Computed values

MnPtPaO₆ (#15), temperature: 600 K by r2SCAN meta-GGA => median free path (heat carriers) 11 nm, median speed (heat carriers) 2.1 km/s, median lifetime (heat carriers) 5.0 ps
Ho₂Se₃ (#70), temperature: 600 K by r2SCAN+rVV10 => median free path (heat carriers) 29 nm, median speed (heat carriers) 1.8 km/s, median lifetime (heat carriers) 13 ps
SrCoOSe (#186), temperature: 300 K by r2SCAN meta-GGA => median free path (heat carriers) 27 nm, median speed (heat carriers) 2.1 km/s, median lifetime (heat carriers) 12 ps
Ru7B3 (P63mc), at 300 K by r2SCAN meta-GGA => median free path (heat carriers) 18 nm, median speed (heat carriers) 3.0 km/s, median lifetime (heat carriers) 6.0 ps
Sr₃Ga₃N₅ (#2), temperature: 300 K by r2SCAN meta-GGA => median free path (heat carriers) 81 nm, median speed (heat carriers) 3.0 km/s, median lifetime (heat carriers) 20 ps
AcOCl (P4/nmm), at 600 K by r2SCAN meta-GGA => median free path (heat carriers) 6.8 nm, median speed (heat carriers) 2.1 km/s, median lifetime (heat carriers) 4.2 ps
ZnGaSnSb₃ (#44), temperature: 300 K by r2SCAN+rVV10 => median free path (heat carriers) 150 nm, median speed (heat carriers) 2.0 km/s, median lifetime (heat carriers) 76 ps
BiMg₂O₂(PO₄) (#62), temperature: 300 K by r2SCAN meta-GGA => median free path (heat carriers) 21 nm, median speed (heat carriers) 2.5 km/s, median lifetime (heat carriers) 11 ps
M-LiTa₃O₈, temperature: 300 K by r2SCAN meta-GGA => median free path (heat carriers) 22 nm, median speed (heat carriers) 2.3 km/s, median lifetime (heat carriers) 8.9 ps
B-Ta₂O₅, temperature: 600 K by r2SCAN meta-GGA => median free path (heat carriers) 16 nm, median speed (heat carriers) 2.6 km/s, median lifetime (heat carriers) 6.0 ps
NiZrTeO₆ (#163), temperature: 600 K by r2SCAN+U => median free path (heat carriers) 9.5 nm, median speed (heat carriers) 3.1 km/s, median lifetime (heat carriers) 3.2 ps
scheelite-type LiScF₄, temperature: 600 K by r2SCAN meta-GGA => median free path (heat carriers) 4.4 nm, median speed (heat carriers) 3.1 km/s, median lifetime (heat carriers) 1.3 ps
Al₇BN₈ (#8), temperature: 300 K by r2SCAN meta-GGA => median free path (heat carriers) 130 nm, median speed (heat carriers) 6.2 km/s, median lifetime (heat carriers) 17 ps
TaFeRuGa (#216), temperature: 300 K by r2SCAN meta-GGA => median free path (heat carriers) 44 nm, median speed (heat carriers) 2.8 km/s, median lifetime (heat carriers) 16 ps
LaOBr (#129), temperature: 300 K by r2SCAN meta-GGA => median free path (heat carriers) 20 nm, median speed (heat carriers) 2.4 km/s, median lifetime (heat carriers) 8.3 ps
stannite Cu2ZnGeS4 (I-42m), at 300 K by r2SCAN meta-GGA => median free path (heat carriers) 170 nm, median speed (heat carriers) 2.8 km/s, median lifetime (heat carriers) 60 ps